compound & case & functional & remark & Xe 5p character of the vertically ionized orbital [%] & F 2p character of the vertically ionized orbital [%] & √⟨r²⟩ of the orbital emptied upon vertical ionization [angstrom] \\
\hline
gaseous XeF & name: xenon monofluoride & ωB97M-V//ωB97X-D3(BJ) & spin-contaminated & 88 & 11 & 1.5 \\